{"compound": "Y3AgAl5", "space_group": "P-62m", "method": "DFT (PBEsol)", "lowest q = 0 optical phonon frequency ν_opt (minus sign if imaginary) [cm-1]": 106.2, "phonon-limited in-plane resistivity ρ_ab at 300 K [micro-ohm cm]": 35.35, "c-axis ρ_e-ph at 300 K [micro-ohm cm]": 37.79, "λ_ep": 0.285, "conduction-electron mean free path at 300 K [nm]": 7.212}
{"compound": "SrMgAg2In2", "space_group": "C2/m", "method": "AM05", "near-Fermi-level density of states (DOS, window half-width ≈ 0.4 eV) [states/eV per atom]": 0.419}
{"compound": "LaY3In4S12", "space_group": "Pm", "method": "DFT (r2SCAN)", "remark": "doubtful: the cell and its end members may not have kept one structure", "mixing energy relative to YInS3 and LaInS3 in the Pnma structure [meV/atom]": 2.867}
{"compound": "In3TeS2", "space_group": "C2/m", "method": "r²SCAN+rVV10", "formation energy [eV/atom]": -0.6}
{"compound": "orthorhombic SrCuO2", "method": "DFT (PBEsol)", "near-Fermi-level density of states (DOS, window half-width ≈ 0.2 eV) [states/eV per atom]": 0.170}
{"compound": "Ga3BP4", "space_group": "Amm2", "method": "DFT (PBEsol)", "bulk modulus B [GPa]": 96}
{"compound": "SnH3Cl", "space_group": "Cmc21", "system": "under an applied pressure of 4 GPa", "method": "PET-OMAD-S+D3(BJ) (machine-learned potential)", "lowest q = 0 optical phonon frequency ν_opt (minus sign if imaginary) [cm-1]": 20.91}
{"compound": "Hg4SiGe3Te4", "space_group": "P3m1", "method": "DFT (r2SCAN)", "lowest q = 0 optical phonon frequency ν_opt (minus sign if imaginary) [cm-1]": 35.84}
{"compound": "Y4Se3SCl4", "space_group": "Fmm2", "method": "DFT (LDA)", "remark": "doubtful", "orientationally averaged effective hole mass (harmonic average) [m_0]": 0.720}
{"compound": "ordered Ge0.4Sn0.6", "space_group": "Imma", "method": "PET-OMAD-S (machine-learned potential)", "bulk modulus B [GPa]": 47}
{"compound": "Ni2AgIn3", "space_group": "Cmmm", "method": "DFT (PBEsol)", "remark": "without LO-TO splitting", "highest optical phonon frequency at Γ [cm-1]": 236}
{"compound": "CdMg3Se4", "space_group": "R-3m", "method": "DFT (PBEsol)", "computed min. direct gap [eV]": 1.404}
{"compound": "LiTiRhPb", "space_group": "F-43m", "system": "+1% uniaxial strain parallel to [001]", "method": "AM05", "strain energy E_s [meV/atom]": 0.424, "uniaxial stress (tension positive) [GPa]": 0.869}
{"compound": "SrAlF6", "space_group": "Fm-3m", "system": "at the lattice parameters of CaAlF6", "method": "HSEsol", "computed bandgap energy [eV]": 0.0}
{"compound": "NbMo2Si6", "space_group": "C222", "method": "DFT (r2SCAN)", "density [g/cm^3]": 6.107, "mean distance to the closest neighbouring atom [Å]": 2.544, "lattice parameter a [Å]": 4.683, "lattice constant b [Å]": 8.054, "cell parameter along the c axis [Å]": 6.536, "average of the 10 shortest interatomic distances from the Mo site [Å]": 2.642}
{"compound": "MgTlAlSeTe3", "space_group": "P1", "method": "r²SCAN+D3(BJ)-ATM", "orientationally averaged effective hole mass (harmonic average) [m_0]": 0.279}
{"compound": "MnNi7", "space_group": "Fm-3m", "method": "r²SCAN+rVV10", "near-Fermi-level density of states (DOS, window half-width ≈ 0.2 eV) [states/eV per atom]": 0.889, "spin polarization near E_F [%]": -69.07, "largest local spin magnetic moment μ_spin [μB]": 3.556}
{"compound": "CaAg2GeS4", "space_group": "I222", "system": "-0.75% uniaxial strain parallel to [100]", "method": "SevenNet-0 (machine-learned potential)", "V/N [Å^3/atom]": 22}
{"compound": "ordered Ga1.5Al0.5NP", "space_group": "Amm2", "method": "MS1", "computed bandgap energy [eV]": 0.0}
{"compound": "CaZnP", "space_group": "C2/m", "method": "r²SCAN+rVV10", "formation energy [eV/atom]": -0.9}
{"compound": "In3Ga5P8", "space_group": "P3m1", "method": "OFR2", "computed min. direct gap [eV]": 0.800}
{"compound": "CsLiZnS2", "space_group": "C2/c", "method": "DFT (PBEsol)", "v_t (polycrystal) [km s⁻¹]": 2.067, "θ_D from elastic constants [K]": 242.8}
{"compound": "La2CoSi", "space_group": "R3m", "method": "RPA@r²SCAN", "formation energy [eV/atom]": -0.4}
{"compound": "niobium(IV) sulfide (NbS2)", "space_group": "R-3m", "system": "under an applied pressure of 0.5 GPa", "method": "HSE06+D3(BJ)", "lowest q = 0 optical phonon frequency ν_opt (minus sign if imaginary) [cm-1]": 239.7}